Simulation summary

ωB97M(2)//PBE0-D3(BJ) run on gas-phase reaction BH2I → BH + HI (remark: not checked against measurements; the saddle lies below the separated products) finished: activation enthalpy at 298 K (one step) = 412.3 kJ/mol
ωB97M(2)//PBE0-D3(BJ) run on gas-phase reaction AlH2I → AlI + H2 (remark: the same calculation in ωB97M-V missed its lab check on main-group barriers; the program warned about an electronic state) finished: activation enthalpy at 298 K (one step) = 311.8 kJ/mol
PBE0-D3(BJ)//ωB97X-D3(BJ) run on the gas-phase reaction SiCl(CH3)3 + SiH3OH → Si(CH3)3(OSiH3) + HCl, second reactant: a molecular model of a lone silanol, in its smallest model; surface modeled: silica (remark: not checked against measurements) finished: activation enthalpy at 298 K (from separated reactants, singlet path) = 101.1 kJ/mol
PBE0-D3(BJ)//ωB97X-D3(BJ) run on ZrF4 + SiH2Cl2 → ZrClF3 + SiH2ClF (gas-phase ligand exchange) (remark: not checked against measurements) finished: activation enthalpy at 298 K (from separated reactants, singlet path) = 33.1 kJ/mol